First-principles data

We ran rev-vdW-DF2 on TlCdBrF2 [P4mm] and found that its mean atomic volume is 24.2 Å³ per atom. We ran optB88-vdW on Bi2HgTe4 [R-3m, No. 166] and found that its theoretical density is 7.97 g/cm3 and its density of states at the Fermi level is 0.04 per eV per atom. We ran DFT-PBE on YbZnGaH [P4/nmm, No. 129] and found that its mean atomic volume is 15.6 Å³ per atom. We ran r2SCAN, of the electrons alone, at long wavelengths on LuCuS2 [P21/c] and found that its birefringence δ is 0.106 and its refr. index is 2.929.